GGA-PBE run on CoAgCu4 intermetallic (Cm, No. 8) finished: ⟨d⟩ from the Co site to its 12 NNs = 2.634 Å
HSE run on MgSnO2 (P4mm) finished: calculated Eg^dir = 2.825 eV